We ran r2SCAN on AgBiOSe [P4/nmm, tetragonal] and found that its cell volume per atom is 19.1 Å^3/atom.
When L10 AuCu [P4/mmm] (-1% uniaxial strain along [100]) is calculated with PBEsol, the frequency of the lowest Γ-point optical mode (negative values denote imaginary frequencies) is 139.4 cm^-1.
When CuCNS [P63mc] is calculated with r2SCAN, the E_f is 0.08 eV atom⁻¹.
When Ba5P4 [Cmce] (+3% biaxial strain in the (001) plane) is calculated with PBEsol, the computed minimum vertical band gap is 0.994 eV.
When In₄NP₂As [Pmm2, orthorhombic] is calculated with optB88-vdW (remark: doubtful: it includes the strain energy of another functional's geometry), the E_f is -0.09 eV atom⁻¹.
When ZrTi₂AgN [P4/mmm, tetragonal] is calculated with r2SCAN, the E_f is -0.85 eV atom⁻¹.
When CuAg2Al [I4/mmm] is calculated with HSE06 (remark: doubtful: it relaxed to a cell whose proportions differ from the given one's by over 8%), the frequency of the lowest Γ-point optical mode (negative values denote imaginary frequencies) is 87.10 cm^-1.
We ran BEEF-vdW on ReWSe₃Te [P3m1, trigonal] and found that its E_f is -0.18 eV atom⁻¹.
We ran HSE06 on SrZnOTe [P6₃mc, hexagonal] and found that its computed bandgap energy is 2.82 eV.
We ran rev-vdW-DF2 on ordered Cs₂MgPbAs₁.₅P₀.₅ [Fmm2, orthorhombic] and found that its density of states within about 0.4 eV of the Fermi energy is 0.220 states/eV per atom.
When L10 FePt [P4/mmm] is calculated with HSE12s, the frequency of the lowest Γ-point optical mode (negative values denote imaginary frequencies) is 155.3 cm^-1.
We ran HISS+SOC on InTaSe₄ [P2/c, monoclinic] (+2% uniaxial strain along [100]) and found that its computed minimum vertical band gap is 0.790 eV.
When YGaH₆ [R-3m, rhombohedral] is calculated with HSE06, the E_f is -0.02 eV atom⁻¹.
We ran HSE12 on Al₃Y [Pm-3m, cubic] (on the lattice of Mg3Y) (remark: doubtful) and found that its mean Fermi speed is 4.931 10⁵ m/s.
We ran PBEsol on RuZn2Ge [P63/mmc] and found that its E_f is -0.11 eV atom⁻¹.
We ran HISS+SOC on Cs2AgAs [Cmcm] (+4.5% biaxial strain in the (001) plane, other dimensions held) and found that its computed bandgap energy is 1.63 eV.